Calculated properties

According to non-SCC DFTB+LJ (tight binding), C<sub>4</sub>H<sub>12</sub>Si (Pnma) (at a pressure of 4 GPa) (remark: doubtful) has a harmonic mean of the directional hole effective masses of 8.823 mₑ.
According to HLE16, Zr<sub>3</sub>Pd<sub>4</sub>As<sub>4</sub> (I-42m) has a harmonic mean of the directional hole effective masses of 0.325 mₑ.